We ran HSE06 on CsCN3 (P-1) and found that its energy of formation is -0.14 eV per atom.

We ran r2SCAN on BaMo2Na2O8 (C2/c) and found that its energy of formation is -2.42 eV per atom.

In experiments on CdO (fcc, Fm-3m), the formation enthalpy is -258.2 kJ/mol (298 K). When wurtzite CdO is calculated with r2SCAN, the energy of formation is -1.18 eV per atom.

We ran r2SCAN on CaO9PbSrZr3 (Pnma) and found that its energy of formation is -3.29 eV per atom.

We ran r2SCAN+rVV10 on AlCuTe2 (P-4m2) and found that its energy of formation is -0.39 eV per atom.

We ran r2SCAN on CLu5N4 (I4/mmm) and found that its energy of formation is -1.69 eV per atom.

We ran r2SCAN+U on Cu2O11Ta4 (C222_1) and found that its energy of formation is -2.71 eV per atom.

When Cd2GeSiP4 (I-4) is calculated with HSE06, the energy of formation is -0.22 eV per atom.